Simulation summary

formula; space group; system; functional; remark; result
tetragonal Mg4RhCu; I422, #97; -; AM05; -; density of states within about 0.2 eV of the Fermi level 0.242 states/eV per atom
Sn5C3Si2; Cm; -; HSE06; -; density of states within about 0.2 eV of the Fermi level 0.085 states/eV per atom
cubic AgCu; Pm-3m, #221; using the PdCu cell parameters; SCAN+rVV10; -; "density of states within about 0.2 eV of the Fermi level 0.256 states/eV per atom; mean Fermi velocity 13.68 10⁵ m/s"
tetragonal Zr2As; I4/mmm, #139; [001] axis strained uniaxially by +1%; LDA; -; density of states within about 0.2 eV of the Fermi level 0.619 states/eV per atom
fcc Ca; -; -; OFR2; -; "density of states within about 0.2 eV of the Fermi level 1.246 states/eV per atom; mean Fermi velocity 4.312 10⁵ m/s"
tetragonal Ca3MgCu2; P4/mmm, #123; +1% equibiaxial strain in (100), other strain components zero; LDA (VWN); -; density of states within about 0.2 eV of the Fermi level 0.848 states/eV per atom
Hf2Si; I4/mcm; +1.2% biaxial strain in the (001) plane; HSEsol; -; "density of states within about 0.2 eV of the Fermi level 0.328 states/eV per atom; energy relative to the unstrained cell 5.156 meV/atom; mean in-plane stress, positive in tension 3.729 GPa"
CdAg; P4/nmm; on the lattice of AuAg; HSE06; doubtful: the k-mesh, or the interpolation on it, may be too coarse; "density of states within about 0.2 eV of the Fermi level 0.250 states/eV per atom; mean Fermi velocity 12.27 10⁵ m/s"